Computed values

Ni2InBi (Pmn2_1)
functional: PET-OMat-S (machine-learned potential)
remark: without LO-TO splitting
highest phonon wavenumber at q = 0 (without LO–TO splitting): 208 cm-1